Simulation summary

DFT-PBEsol predicts that perovskite BaZrO3 with 1 La for Ba and 1 N for O in 8 formula units (lowest arrangement found, stress-free, space group P1, pseudocubic axes a ≤ b ≤ c) (remark: not checked against measurements; functionals disagree on whether it's polar; includes local shifts around the defects) has a mean polar displacement of Zr along a of 0.012 Å, a mean polar displacement of Zr along b of 0.024 Å and a mean polar displacement of Zr along c of 0.001 Å.